Computed values

At the r2SCAN level, rhombohedral Pb₂MgWO₆ in R3 shows an average electron effective mass of 1.42 m0.